ωB97M-V/C-PCM//B3LYP-D4 with no outer waters and a literature proton hydration energy gives the formation of [Sr(C6H5O7)(OH)(H2O)4]²⁻(aq) and H⁺(aq) from [Sr(C6H5O7)(H2O)5]⁻(aq) (ligand, in any protonation state: citrate) (remark: the same calculation in ωB97M-V/SMD missed its lab check) a −log K_a at 25 °C of 15.9.
RPBE//r2SCAN+rVV10 gives the reaction GaCl3(g) → GaCl2* + Cl* (dissociative adsorption; GaCl2 goes to the N rest atom and Cl to the Al adatom) at an adatom and the nearest rest atom (bare Al and bare N) on clean AlN(000-1)-2×2 with Al adatoms (1.00 nm² cell) (remark: r2SCAN+rVV10 missed its lab check on barriers) an activation barrier from the adsorbed state of 0.24 eV and a transition-state energy relative to the separated reactants of -3.66 eV.
PBE0-D3(BJ)/SMD//B3LYP-D4 gives acid hydrolysis of the Si–C bond in the low-k organosilicate cluster model Si(OH)3-CH3 by aqueous H3O⁺ (1 further explicit water, etchant at 1 mol/L, dissociative path) (remark: this method missed its lab check; with so few waters the barrier may be far off) a Δ‡G at 25 °C (greatest increase from the reactants or any preceding local minimum) of 154.0 kJ/mol and a lg(k/s⁻¹) per bond from Eyring theory at 25 °C and c(etchant) = 1 mol/L of -14.2.
BEEF-vdW on rev-vdW-DF2 geometries predicts that an ordered monolayer of the amine C18H39N (R-NH2 → RNH2*, R = octadecyl) on α-Al2O3 (surface orientation (1-102), no adsorbates) (remark: this kind of calculation missed its lab check) has a grafting density that minimizes the energy per molecule (candidates 2.74 and 4.11) of 2.74 molecules/nm².
r2SCAN+rVV10 gives 3-atom Ti cluster on clean Si(100), p(2×2) asymmetric-dimer reconstruction (best structure from the search, no reaction with the substrate) (remark: this method missed its lab check; may include a change of the surface itself; an atom lies within the surface; the intact adatom is only metastable; rests on an intact structure that is metastable against reacting with the surface; the flat form isn't level) a −E_form per atom of the adsorbed cluster, relative to isolated adatoms (positive = stable) of -0.31 eV and a reaction energy for cluster(N) → cluster(N−1) + isolated adatom, all adsorbed of -0.10 eV.
rev-vdW-DF2 predicts that CHOH adsorbate on Ru(10-15) predosed with 0.6 p-cymene per square nanometre (1.69 nm² cell, cymene: p-cymene) (remark: the search may have missed a lower arrangement of the layer) has a Bader charge on the adsorbate (net) of -0.31 e, a work function change upon adsorption, ΔΦ of 0.11 eV and an ω_max of the adsorbate (harmonic) of 3290 cm^-1.
LAK on r2SCAN geometries gives an O atom (bonded to 1 In, 1 Ga and 2 Zn; 3.78 Å from the defect) at interstitial H (charge -1; as H on metal; nearest metals Ga at 1.6 Å, Zn at 1.8 Å, In at 2.5 Å, Zn at 2.7 Å and Ga at 3.1 Å) in amorphous oxide with a metal composition of In:Ga:Zn = 4:1:1 (remark: such values missed their lab check; a learned potential made the glass; usually not the lowest form at this charge; includes a lasting rearrangement of the glass) an oxygen-17 quadrupolar coupling C_Q of -3.09 MHz.
TASK on r2SCAN geometries gives MgZnO2 in space group Pmc2₁ with 1.56% F substitution on the O sublattice, 6.6×10²⁰ cm⁻³ (ordered alloy, periodic array of neutral dopants, site beside 2 Mg and 2 Zn, at the undoped r2SCAN lattice, site symmetry m, no spin-orbit coupling) (remark: not checked against measurements; another form is close in energy, and other methods may prefer it) a M_rms·V_cell for dopant scattering of electrons (q = 0.56 Å⁻¹, states 0.78 eV from E_c) of 110 eV Å³.
DFT-PBEsol gives the band of the bend of NH bonded to two Si (the lower in wavenumber of 2 such; one mode per cell) at the reacting site before the step N-H* + SiMe3Cl → N-SiMe2Cl* + CH4 on β-Si3N4(0001) with 6.0 NH2 and 6.0 NH per nm² (1.5 nm² cell) (remark: not checked against measurements; less sure, as it couples to atoms that were held; rough, from few k-points) an IR intensity per cell summed over both in-plane directions of 11 km/mol.
LAK ΔSCF on r2SCAN geometries gives an O atom (neighbours Ga at 1.92 Å (which has 4 O), Zn at 2.04 Å (4 O), Zn at 2.16 Å (5 O), In at 2.25 Å (5 O); 2.76 Å from the defect) at an O vacancy holding one H (charge +1; as H on metal; the missing O was bonded to 2 In and 2 Zn; nearest metals Zn at 1.8 Å, In at 2.2 Å, In at 2.2 Å, Zn at 2.9 Å and Zn at 3.5 Å) in amorphous oxide with a metal composition of In:Ga:Zn = 5:1:3 (remark: not checked against measurements; a learned potential made the glass; without the cell's charged background, about 0.2 eV higher per unit of positive charge) an O 1s chemical shift in binding energy, referenced to the average of all O sites in the defect-free film of 0.57 eV.
DFT (r2SCAN) predicts that Ca on Al's site in RhAl [Pm-3m] has a partial charge on calcium from Bader analysis of 1.18 e, a local magnetic moment on Ca of 0 Bohr magnetons, a relaxation volume of 9.6 Å^3, a closest Ca-Rh contact of 2.69 Å and a closest Ca-Al contact of 3.00 Å.
DFT (r2SCAN) predicts that an O atom (bonded to 1 In and 2 Ga; 3.87 Å from the defect) at an O vacancy (charge 0; the missing O was bonded to 1 In and 2 Ga; nearest metals Ga at 1.8 Å, In at 1.8 Å, Ga at 2.6 Å, Ga at 3.3 Å and Ga at 3.3 Å) in amorphous oxide with a metal composition of In:Ga:Zn = 1:4:1 (remark: not checked against measurements; a learned potential made the glass; with the core hole its sign may differ) has an O 1s XPS binding energy shift (initial-state approximation) referenced to the mean of all O sites in the defect-free film of 0.43 eV and a ΔE_B(O 1s, initial state) with respect to the same site in the defect-free cell of -0.10 eV.